DFT results

- cubic ordered Ga₀.₂₅Al₀.₇₅As (P-43m, cubic): LDA effective mass of electrons 0.14 m₀
- tetragonal AuCsC₂ (P4₂/mmc, tetragonal): WC effective mass of electrons 0.36 m₀
- rhombohedral SrSiF₆ (R-3, rhombohedral): HSE06 (remark: doubtful: it relaxed to a cell whose proportions differ from the given one's by over 8%) effective mass of electrons 0.59 m₀
- monoclinic LaLi₂SbTe₃S (Pm, monoclinic): rVV10 (remark: doubtful) effective mass of electrons 0.27 m₀
- AgAlS2 (P3m1), +4.5% shear strain between [1-100] and [0001]: TASK (remark: doubtful) effective mass of electrons 0.27 m₀
- C3H5NS2 (P-1), at 6 GPa: rVV10 effective mass of electrons 1.98 m₀
- cubic BaSiBr₆ (Fm-3m, cubic): MGGAC effective mass of electrons 0.60 m₀
- H2ZnF4 (C2/m): rev-vdW-DF2 effective mass of electrons 0.52 m₀
- BaLi2GeS4 (P-42c): LDA effective mass of electrons 0.34 m₀
- monoclinic OsCe₂LiO₆ (P2₁/c, monoclinic): r2SCAN (remark: doubtful) effective mass of electrons 6.46 m₀
- rhombohedral NbAg₃S₃Se (R3m, rhombohedral): mTASK effective mass of electrons 1.82 m₀
- tetragonal ordered BeS₀.₅Te₀.₅ (I-42d, tetragonal): HSE06 (remark: doubtful) effective mass of electrons 0.33 m₀